{"formula": "In2O3 in the Ia-3 structure with 3.12% substitution of In by Zr (9.5×10²⁰ cm⁻³)", "case": "r2SCAN cell dimensions of the dopant-free crystal, periodic neutral dopants on 6-coordinate sites with O ligands, local point group 2, spin-orbit effects excluded", "xc": "TASK on r2SCAN geometries", "remark": "the same calculation in HSE06 missed its lab check; another form is close in energy, and other methods may prefer it", "calculated doping-induced change in the separation of the host-like conduction and valence band edges [eV]": 0.069}
{"formula": "F-43m phase of GaAs with Zn-for-Ga substitution at 6.25% of the Ga positions (doping level 1.4×10²¹ cm⁻³)", "case": "neutral dopants on a regular lattice, r2SCAN cell of the dopant-free crystal, SOC off", "xc": "HSE06 on r2SCAN geometries", "remark": "this method missed its lab check", "calculated doping-induced change in the separation of the host-like conduction and valence band edges [eV]": -0.020}
{"formula": "As-doped Si (Fd-3m, 3.9×10²⁰ cm⁻³, 0.781 at.% substitutional As)", "case": "neutral dopants on a regular lattice, r2SCAN cell of the dopant-free crystal, SOC off", "xc": "LAK on r2SCAN geometries", "remark": "the same calculation in HSE06 missed its lab check", "calculated doping-induced change in the separation of the host-like conduction and valence band edges [eV]": -0.017}
{"formula": "F-43m phase of InAs with S-for-As substitution at 6.25% of the As positions (doping level 1.1×10²¹ cm⁻³)", "case": "periodically arranged neutral impurities, cell dimensions from r2SCAN+rVV10 for the undoped crystal, no spin-orbit interaction", "xc": "HSE06 on r2SCAN geometries", "remark": "this method missed its lab check", "calculated doping-induced change in the separation of the host-like conduction and valence band edges [eV]": -0.085}
{"formula": "β-Ga2O3 (C2/m) with substitutional Si_Ga at a concentration of 1.6×10²¹ cm⁻³ (4.17% of Ga sites)", "case": "periodic supercell, dopant charge state q = 0, site next to 4 O, undoped r2SCAN cell parameters, site point group m, SOC not included", "xc": "LAK on r2SCAN geometries", "remark": "the same calculation in HSE06 missed its lab check", "calculated doping-induced change in the separation of the host-like conduction and valence band edges [eV]": -0.016}
{"formula": "diamond-cubic Si (Fd-3m) with 3.12% of its atoms replaced by Ge (1.5×10²¹ cm⁻³)", "case": "neutral dopants on a regular lattice, r2SCAN cell of the dopant-free crystal, SOC off", "xc": "HSE06 on r2SCAN geometries", "remark": "this method missed its lab check", "calculated doping-induced change in the separation of the host-like conduction and valence band edges [eV]": -0.013}
{"formula": "Si-substituted InGaZnO4 (R3m, 11.1% of the Ga sublattice, 1.4×10²¹ cm⁻³)", "case": "gallium and zinc occupying different crystal layers, neutral dopant superlattice, r2SCAN cell parameters of the undoped host, SOC excluded", "xc": "TASK on r2SCAN geometries", "remark": "the same calculation in HSE06 missed its lab check", "calculated doping-induced change in the separation of the host-like conduction and valence band edges [eV]": -0.020}
{"formula": "2H-WSe2 (P63/mmc) with As on 1.56% of the Se sites (5.0×10²⁰ cm⁻³)", "case": "bulk layered crystal, periodic array of neutral dopants, at the undoped r2SCAN+rVV10 lattice, no spin-orbit coupling", "xc": "TASK on r2SCAN+rVV10 geometries", "remark": "the same calculation in HSE06 missed its lab check", "calculated doping-induced change in the separation of the host-like conduction and valence band edges [eV]": -0.046}